DFT results

Calculations on Ge on the Y site adjacent to the O self-interstitial in C-type Y2O3 (charge +2, spin 1/2, on the Y site with 6 O at a mean 2.28 Å, about C1 symmetry, nucleus: Y with 7 O at 2.23 to 2.54 Å, 2.26 Å from the atom with the most spin) with DD-PBE0 on HSE06 geometries (remark: the isotropic part lacks core polarization) yield an isotropic ⁸⁹Y hyperfine coupling a of 5.84 MHz and an axial ⁸⁹Y hyperfine coupling b (A∥ = a + 2b) of 0.22 MHz.
Calculations on La on the Hf site adjacent to Y on the Hf site in baddeleyite-type HfO2 (charge -1, spin 1/2, about C1 symmetry, nucleus: Y with 7 O at 2.15 to 2.46 Å, part of the defect, 2.17 Å from the atom with the most spin) with r2SCAN on HSE06 geometries (remark: this charge is never the stable one; the isotropic part lacks core polarization) yield an isotropic ⁸⁹Y hyperfine coupling a of 6.45 MHz and an axial ⁸⁹Y hyperfine coupling b (A∥ = a + 2b) of -0.57 MHz.